{"compound": "an O vacancy near the interface of SiO2 on Ge(001)", "system": "1.7 Å into the amorphous SiO2 from interface 2, at a site bonded to 2 Si, Fermi level at the VBM of Ge, against O2 molecules", "method": "HISS", "remark": "one site in one model; not checked against measurements", "defect formation energy in charge state 0 [eV]": 5.95}